DFT results

We ran B3LYP-D4/C-PCM with no outer waters on the uncharged aqueous species [Pt(C2H6NO)(OH)3(H2O)] (octahedral, singlet, ligand bound by 1 alcohol O and 1 amine N; ligand, in any protonation state: ethanolamine) and found that its Pt–O bond length to the ligand's alcohol group is 1.973 angstrom, its Pt–N(amine) bond length is 2.074 angstrom, its shortest Pt–OH bond length is 2.002 angstrom, its longest Pt–O(hydroxo) distance is 2.020 angstrom and its platinum–water bond length is 2.114 angstrom.